First-principles data

PBEsol predicts that a Ta dopant on a Nb site in Cr3Si-type Nb₃Sb (on 1 of 24 sublattice sites) has a density of states N(E) averaged over approximately EF ± 0.4 eV of 0.708 states/eV per atom. r2SCAN gives a B dopant on a C site in Ti₃TaC (#12) (on 1 of 6 sublattice sites) a density of states N(E) averaged over approximately EF ± 0.4 eV of 0.895 states/eV per atom.